First-principles data

compound, symmetry, functional, result
monoclinic CaGe(PO4)2, "C2/m, monoclinic", r2SCAN meta-GGA, elastic stiffness C46 -15.0 GPa
tetragonal CoIr4, "I4/m, tetragonal", r2SCAN meta-GGA, elastic stiffness C16 -47.6 GPa
orthorhombic Sr2ZnRuO5, "Cmc2_1, orthorhombic", r2SCAN meta-GGA, elastic stiffness C44 58.9 GPa; elastic stiffness C55 50.8 GPa; elastic stiffness C66 60.6 GPa
monoclinic Mn2Sn3O8, "C2/m, monoclinic", r2SCAN+U, elastic stiffness C44 62.6 GPa; elastic stiffness C55 44.7 GPa; elastic stiffness C66 18.4 GPa; elastic stiffness C15 12.3 GPa; elastic stiffness C25 -11.4 GPa; elastic stiffness C35 -37.4 GPa
orthorhombic Y3Pd2Zn9, "Immm, orthorhombic", r2SCAN meta-GGA, elastic stiffness C44 31.3 GPa; elastic stiffness C55 49.9 GPa; elastic stiffness C66 51.2 GPa
Ba2FeO4, P21/c, r2SCAN+U, elastic stiffness C44 28.0 GPa; elastic stiffness C55 30.8 GPa; elastic stiffness C66 34.1 GPa; elastic stiffness C15 -17.7 GPa; elastic stiffness C25 -4.9 GPa; elastic stiffness C35 0.0 GPa
trigonal Bi2Ge2Te5, -, r2SCAN+rVV10, elastic stiffness C11 83.9 GPa; elastic stiffness C12 17.5 GPa; elastic stiffness C13 20.9 GPa; elastic stiffness C33 43.8 GPa; elastic stiffness C44 25.3 GPa; elastic stiffness C14 -11.9 GPa
TaNiTe5, Cmcm, r2SCAN+rVV10, elastic stiffness C11 114 GPa; elastic stiffness C12 9.6 GPa; elastic stiffness C13 27.8 GPa; elastic stiffness C22 37.7 GPa; elastic stiffness C23 18.9 GPa; elastic stiffness C33 130 GPa
Ca3MoO6, C2/m, r2SCAN meta-GGA, elastic stiffness C46 -2.7 GPa
orthorhombic InGa4S7, "Pmn2_1, orthorhombic", r2SCAN+rVV10, elastic stiffness C44 13.5 GPa; elastic stiffness C55 18.0 GPa; elastic stiffness C66 15.1 GPa
monoclinic KInGe2O6, "C2/c, monoclinic", r2SCAN meta-GGA, elastic stiffness C11 152 GPa; elastic stiffness C12 77.7 GPa; elastic stiffness C13 55.0 GPa; elastic stiffness C22 150 GPa; elastic stiffness C23 59.7 GPa; elastic stiffness C33 183 GPa
monoclinic Y8ZnAl2, "C2/m, monoclinic", r2SCAN meta-GGA, elastic stiffness C46 1.0 GPa